optB88-vdW gives the Nb6 Pd1 V1(1 0 0) surface (No. 139) (6.9 Å thick film) (remark: doubtful: it includes the strain energy of another functional's geometry) a surface energy σ of 2.3 J m⁻². HSE12s+SOC gives the In1 Pd2 Sr1(112̄0) surface (No. 166) (11.5 Å thick film) (remark: doubtful: it includes the strain energy of another functional's geometry) a surface energy σ of 0.9 J m⁻². hybrid DFT (HSE06) predicts that the In3 Ni1 Pd1(101̄0) surface (No. 164) (3.8 Å thick film) (remark: doubtful: it includes the strain energy of another functional's geometry) has a surface energy σ of 1.2 J m⁻². PET-OMat-S (machine-learned potential) predicts that the B2 ScAg(1 1 0) surface (9.6 Å thick film) has a surface energy σ of 1.0 J m⁻².